First-principles data

r²SCAN+rVV10 run on Ba4DyO(BO3)3 (Cm) finished: density = 5.29 g/cm³, energy above competing phases = 57 meV/atom
r2SCAN run on CaTi2SnO6 (Amm2) finished: density = 4.54 g/cm³, energy above competing phases = 39 meV/atom, cohesive energy = 6.14 eV/atom